Simulation summary

a mean-field microkinetic model on RPBE//rev-vdW-DF2 (worse than guessing on published processes) run on CpRh(CO)2/purge/O₂/purge/H₂/purge sequence for thermal ALD of Rh on Rh(211), doses: 10 Pa for 2 s then 100 Pa for 10 s then 100 Pa for 10 s, with 5 s purges (remark: this model missed its lab check; every site acts as a step edge in the model; the precursor already loosens a ligand as it lands; the model has no sink for the precursor's carbon, so any that stays limits growth; saturation is unsure, as dense layers rebuild the surface) finished: lowest deposition temperature within the ALD window, scanned from 50 to 400 °C = 125 °C
a mean-field microkinetic model on r²SCAN+rVV10//rev-vdW-DF2 (worse than guessing on published processes) run on thermal Ir ALD on Ir(100) with (EtCp)Ir(COD) as the precursor, O₃ as the first co-reactant and H₂ as the second, doses: 10 Pa for 2 s then 100 Pa for 10 s then 100 Pa for 10 s, with 5 s purges, cod: 1,5-cyclooctadiene (remark: this model missed its lab check; the model has no sink for the precursor's carbon, so any that stays limits growth) finished: lowest deposition temperature within the ALD window, scanned from 50 to 400 °C = 250 °C